{"formula": "Ni12Ga7GeAs4", "sg": "P-6m2, No. 187", "case": "(10-11) surface plane, nonmagnetic calculation", "xc": "r2SCAN", "surface energy per unit area [J m⁻²]": 1.41}
{"formula": "Hf2Ti2C3", "sg": "C2/m, No. 12", "xc": "PBEsol+DMFT at 600 K with a fixed double counting, paramagnetic", "E_g (DMFT, paramagnetic) [eV]": 0.0, "m*/m_band (DMFT)": 1.09, "linear specific-heat coefficient γ (DMFT, per f.u.) [mJ/(mol K²)]": 6.7, "maximum DMFT instantaneous local moment √⟨m_z²⟩ [μB]": 1.52, "largest screened local moment along one axis from paramagnetic DMFT [μB]": 0.07}
{"formula": "Co2Sb2Se5", "sg": "P2_1/m, No. 11", "xc": "r2SCAN+rVV10", "mean atomic volume [A^3/atom]": 24.6}
{"formula": "Ti2FeNi3ZnSn", "sg": "R3m, No. 160", "xc": "r2SCAN", "density [g/cc]": 7.99, "E_hull (compound itself excluded from the hull) [meV/atom]": 97, "atomization energy per atom [eV atom⁻¹]": 4.42, "density of states at the Fermi energy [per eV per atom]": 0.61}
{"formula": "zinc-blende ZnS", "sg": "F-43m", "xc": "r2SCAN", "net magnetization [Bohr magnetons per atom]": 0.00}
{"formula": "La2PtO5", "sg": "C2/m, No. 12", "xc": "r2SCAN+rVV10", "formation enthalpy [eV atom⁻¹]": -2.66}
{"formula": "CoGaGeO5", "sg": "Cc, No. 9", "xc": "r2SCAN+U", "formation enthalpy [eV atom⁻¹]": -1.70}
{"formula": "Pd2Au3", "sg": "P-3m1, No. 164", "xc": "r2SCAN", "modulus of rigidity (G) [GPa]": 35, "modulus of elasticity [GPa]": 98}